An O atom (bonded to 4 In; 2.64 Å from the defect) at an O vacancy holding one H (charge +1; as H on metal; the missing O was bonded to 3 In and 1 Zn; nearest metals In at 2.1 Å, In at 2.2 Å, Zn at 2.6 Å, In at 2.7 Å and Zn at 2.9 Å) in a-InGaZnO (In:Ga:Zn = 3:1:1) was studied in LAK on r2SCAN geometries (remark: such values missed their lab check; a learned potential made the glass; the sign means little, as η is near 1), where its quadrupole coupling C_Q of ¹⁷O equals 2.75 MHz.
Within DFT (LDA), polar orthorhombic (Pca21) HfO2 with La on 3.12% of the cation sites and P on 3.12% of the cation sites (stress-free, one quasi-random Hf30LaPO64 cell) is found to have a mean static permittivity (at fixed strain) of 22.3, a static permittivity along the long axis a (at fixed strain) of 19.5, a static permittivity along b (at fixed strain) of 24.5 and a static permittivity along the polar axis c (at fixed strain) of 22.8.